Zr2ZnAl (Amm2), (010) slab, film 8.4 angstroms in thickness by BEEF-vdW (remark: doubtful: it includes the strain energy of another functional's geometry) => surface energy per unit area 1.79 J/m2
Ti2MoGa2 (P4/mbm), (101) slab, film 12.1 angstroms in thickness by BEEF-vdW (remark: doubtful: it includes the strain energy of another functional's geometry) => surface energy per unit area 2.00 J/m2
ordered In0.2Al0.8As0.4Sb0.6 (Cm), (010) slab, film 8.5 angstroms in thickness by DFT-r2SCAN => surface energy per unit area 0.60 J/m2
Ba3Ni2O6 (I4/mmm), (101) slab, film 3.8 angstroms in thickness by DFT-PBEsol => surface energy per unit area 0.71 J/m2
ordered In0.5Ga0.5BAs2 (P1), (010) slab, film 9.2 angstroms in thickness by DFT-HSE06 => surface energy per unit area 0.52 J/m2
NbW4Mo2 (Fmm2), (100) surface, 7.9 Å film by HISS (remark: doubtful: it includes the strain energy of another functional's geometry) => surface energy per unit area 4.25 J/m2
SrPtH4 (Immm), (001) surface, 10.5 Å film by vdW-DF3-opt1 => surface energy per unit area 0.38 J/m2
ScTlGeBr6 (P312), (11-20) slab, film 14.0 angstroms in thickness by HISS+SOC (remark: doubtful: it includes the strain energy of another functional's geometry) => surface energy per unit area 0.11 J/m2
NbNiSi (Pnma), (001) slab, film 7.0 angstroms in thickness by DFT-PBEsol => surface energy per unit area 2.99 J/m2
Pt5Pd4 (Immm), (010) slab, film 12.4 angstroms in thickness by DFT-r2SCAN => surface energy per unit area 2.08 J/m2
K2HOBr (P21/m), (010) slab, film 8.4 angstroms in thickness by MACE-MPA-0 (machine-learned potential) => surface energy per unit area 0.25 J/m2
η-UO3, (100) slab, film 7.8 angstroms in thickness by DFT-HSE06 => surface energy per unit area 0.54 J/m2
Ga3NPAs (Imm2), (010) surface, 7.4 Å film by DFT-r2SCAN => surface energy per unit area 0.73 J/m2
Ti3WNi2 (P4/mmm), (110) slab, film 8.7 angstroms in thickness by SOGGA (remark: doubtful: it includes the strain energy of another functional's geometry) => surface energy per unit area 2.43 J/m2
Na2TaVSe4 (P-6m2), (11-20) surface, 5.2 Å film by MACE-MPA-0 (machine-learned potential) => surface energy per unit area 0.51 J/m2
BeZn4S5 (I-4m2), (100) surface, 3.7 Å film by sX-LDA (remark: doubtful: it includes the strain energy of another functional's geometry) => surface energy per unit area 0.53 J/m2
InSb2Se (P-1), (010) slab, film 20.9 angstroms in thickness by DFT (LDA) (remark: doubtful: it includes the strain energy of another functional's geometry) => surface energy per unit area 0.11 J/m2
Zr2PtGe (P21/m), (010) surface, 3.9 Å film by DFT-HSE06 (remark: doubtful: it includes the strain energy of another functional's geometry) => surface energy per unit area 1.93 J/m2
YIr3 (C2/m), (100) slab, film 12.9 angstroms in thickness by DFT-HSE06 (remark: doubtful: it includes the strain energy of another functional's geometry) => surface energy per unit area 2.15 J/m2
Pb4SnS4Te (R3m), (11-20) slab, film 8.5 angstroms in thickness by WC (remark: doubtful: it includes the strain energy of another functional's geometry) => surface energy per unit area 0.34 J/m2
Ba2YMoO6 (Fm-3m), (110) slab, film 8.8 angstroms in thickness by SevenNet-l3i5 (machine-learned potential) => surface energy per unit area 0.90 J/m2
Mo (Pm-3n), (001) slab, film 10.6 angstroms in thickness by DFT-HSE06 (remark: doubtful: it includes the strain energy of another functional's geometry) => surface energy per unit area 3.23 J/m2; vs experiment: Mo (Im-3m): mean surface energy = 2.6 J/m²
NaLiZnO2 (C2/m), (100) surface, 15.8 Å film by HISS (remark: doubtful: it includes the strain energy of another functional's geometry) => surface energy per unit area 0.51 J/m2
Rb2TiBr4I2 (C2/m), (010) surface, 15.0 Å film by PET-OMAD-S (machine-learned potential) => surface energy per unit area 0.06 J/m2
TiWB2 (Pmc21), (010) slab, film 13.4 angstroms in thickness by DFT-r2SCAN => surface energy per unit area 4.14 J/m2
TaVWSi6 (Fmm2), (010) slab, film 15.8 angstroms in thickness by DFT-r2SCAN => surface energy per unit area 2.17 J/m2
YInSe3 (R3c), (11-20) slab, film 10.6 angstroms in thickness by DFT-PBEsol => surface energy per unit area 0.49 J/m2
AgZn2AlSe4 (I-42m), (100) surface, 8.6 Å film by HISS (remark: doubtful: it includes the strain energy of another functional's geometry) => surface energy per unit area 0.64 J/m2
ScZrTiAl (P4/nmm), (100) surface, 4.2 Å film by DFT-HSE06 (remark: doubtful: it includes the strain energy of another functional's geometry) => surface energy per unit area 1.46 J/m2
Cd2HgSe2Te (P3m1), (11-20) slab, film 4.4 angstroms in thickness by DFT-PBEsol => surface energy per unit area 0.22 J/m2
monoclinic InNbO4, (001) slab, film 10.3 angstroms in thickness by optB86b-vdW (remark: doubtful: it includes the strain energy of another functional's geometry) => surface energy per unit area 1.45 J/m2
ordered CuS0.5Te0.5 (I-42d), (110) slab, film 3.9 angstroms in thickness by PET-OMAD-S (machine-learned potential) => surface energy per unit area 0.39 J/m2